N12 run on In2Al5As4Sb3 (space group R3m) finished: second-order elastic constant C44 = 28.13 GPa, ν_H = 0.271, Vickers hardness predicted by an empirical model = 4.744 GPa, polycrystalline longitudinal elastic wave velocity v_l = 4.657 km s⁻¹, transverse sound velocity v_t of the polycrystalline aggregate = 2.611 km s⁻¹, Θ_D (elastic) = 290.2 K
PET-OMat-S (machine-learned potential) run on CaPtAl2 (space group R3m) finished: second-order elastic constant C44 = 27.58 GPa, ν_H = 0.269, polycrystalline longitudinal elastic wave velocity v_l = 4.517 km s⁻¹, transverse sound velocity v_t of the polycrystalline aggregate = 2.539 km s⁻¹, Θ_D (elastic) = 301.6 K
PBEsol run on Hg3Se2Te (space group P3m1) finished: second-order elastic constant C44 = 11.35 GPa, ν_H = 0.371, polycrystalline longitudinal elastic wave velocity v_l = 2.844 km s⁻¹, transverse sound velocity v_t of the polycrystalline aggregate = 1.286 km s⁻¹, Θ_D (elastic) = 137.8 K
MACE-MPA-0 (machine-learned potential) run on Ti2Nb5 (space group R-3m) finished: second-order elastic constant C44 = 26.12 GPa, ν_H = 0.439, polycrystalline longitudinal elastic wave velocity v_l = 4.692 km s⁻¹, transverse sound velocity v_t of the polycrystalline aggregate = 1.542 km s⁻¹, Θ_D (elastic) = 199.8 K
PET-OMat-S (machine-learned potential) run on NaLi2Bi (space group R3m) finished: second-order elastic constant C44 = 5.34 GPa, ν_H = 0.199, polycrystalline longitudinal elastic wave velocity v_l = 2.839 km s⁻¹, transverse sound velocity v_t of the polycrystalline aggregate = 1.741 km s⁻¹, Θ_D (elastic) = 191.0 K
PET-OMat-S (machine-learned potential) run on TaNbGe (space group I4mm) finished: second-order elastic constant C44 = 75.46 GPa, ν_H = 0.296, polycrystalline longitudinal elastic wave velocity v_l = 5.053 km s⁻¹, transverse sound velocity v_t of the polycrystalline aggregate = 2.722 km s⁻¹, Θ_D (elastic) = 349.4 K
MACE-MPA-0 (machine-learned potential) run on Au4SrAs2 (space group R-3m) finished: second-order elastic constant C44 = 5.19 GPa, ν_H = 0.413, polycrystalline longitudinal elastic wave velocity v_l = 2.421 km s⁻¹, transverse sound velocity v_t of the polycrystalline aggregate = 0.933 km s⁻¹, Θ_D (elastic) = 113.2 K
PET-OMAD-S (machine-learned potential) run on Y2Sc2CAs2 (space group I4/mmm) finished: second-order elastic constant C44 = 25.56 GPa, ν_H = 0.276, polycrystalline longitudinal elastic wave velocity v_l = 5.439 km s⁻¹, transverse sound velocity v_t of the polycrystalline aggregate = 3.026 km s⁻¹, Θ_D (elastic) = 371.8 K